Computed values

| Crystal | Space group | Theory | Heat of formation [eV atom⁻¹] |
|---|---|---|---|
| Cd3MgSeTe3 | P3m1, No. 156 | PBEsol+D3(BJ) | -0.4 |